Simulation summary

TiVAl (I4mm) by MACE-MPA-0 (machine-learned potential) => formation energy -0.19 eV per atom
Ag2HgSiSe2Te2 (Cm), Cm order with 58% unlike pairs by DFT-r2SCAN => theoretical band gap 0.18 eV
Bi2WO6 (Aea2), +1% biaxial strain in the (100) plane by DFT-r2SCAN => theoretical band gap 2.63 eV
PNO2F6 (C2/m), +2% biaxial strain in the (001) plane, other dimensions held by B1WC => theoretical smallest direct gap 5.345 eV
ZrSeS (P-3m1, no. 164) by B3PW91 => theoretical smallest direct gap 1.840 eV
MgTe (P4_2/mnm, no. 136), +0.5% uniaxial deformation along [100] by RS-DDH => onset of strong absorption (10 per μm) 4.350 eV, reflectance at 589 nm 15.26 %, refractive index at 589 nm 2.282, extinction coefficient at 589 nm 0.000, refractive index at 193 nm 2.244, extinction coefficient at 193 nm 2.148
CdSnCl6 (P312) by DFT-PBEsol => lowest optical phonon at the zone centre (negative if imaginary) 45.85 cm⁻¹, mean electronic relative permittivity 4.254, long-wavelength refractive index (mean over directions) 2.062
AgAl3In2Se8 (P-4, no. 81) by mBJ => mean electron effective mass 0.27 electron masses